First-principles data

When a pair made of a Hf-on-In substitution and a Zn vacancy in InGaZnO$_{4}$ (P2/m) (Ga and Zn ordered in rows, charge 0, spin 1/2, on the In site with 6 O at a mean 2.19 Å, about C1 symmetry, nucleus: O with 1 Hf at 2.00 Å and 2 In at 2.11 Å, 3.06 Å from the atom with the most spin) is calculated with r²SCAN on HSE06 geometries (remark: this charge is never the stable one; the sign means little, as η is near 1), the C$_{Q}$(¹⁷O) is 2.79 MHz.
We ran transition-state theory on r²SCAN+rVV10 on the reaction N-H* + MoCl5 → N-MoCl4* + HCl at a full inhibitor layer of octylphosphonic acid (bound by OctPO3H2 + NH2* → PC8H18O3* + NH3; 4.3 per nm²), less one molecule per cell, on a-Si$_{3}$N$_{4}$ surface bearing 4.3 NH$_{2}$ groups and 4.3 NH groups per nm² (lateral cell area 1.16 nm², under 10 Pa of gas) (remark: not checked against measurements; a higher saddle may lie on the way; from a constrained structure, not a true saddle; its edge-sharing tetrahedra may be unusually reactive; one patch of a glass that a learned potential made; the reference layer relaxed to a lower form; the slab has a lower form; with estimated vibrations) and found that its log10 of the net turnover frequency in s⁻¹ at 250 °C, neglecting competing reactions is -30.7, its log10 of the net turnover frequency in s⁻¹ at 400 °C, neglecting competing reactions is -24.4 and its log10 of the net turnover frequency in s⁻¹ at 550 °C, neglecting competing reactions is -20.3.